compound	case	functional	remark	energy of reaction ΔE_r (reactants and products both separated) [eV]	energy change on going from infinitely separated reactants to surface-bound products, before any desorb [eV]	desorption energy of the gaseous byproduct [eV]
hydroxylated α-cristobalite SiO2(101) (single silanols, 4.9 OH/nm²)	reaction O-SiH2(NEt2)* + OH → O-SiH2(NEtCHMe)* + H2O (hydrogen abstraction by a radical; following O-H* + SiH2(NEt2)2 → O-SiH2(NEt2)* + HNEt2; the grafted Si is bonded to one O of the surface), 1.63 nm² supercell	RPBE//r²SCAN+rVV10	not checked against measurements	-1.21	-1.27	0.06